First-principles data

CdY2ScN in P4/mmm; DFT-r2SCAN; ΔEf -1.0 eV/atom
Sc3Pd2Mg in P4/mmm; vdW-DF3-opt1; calculated energy gap 0.0 eV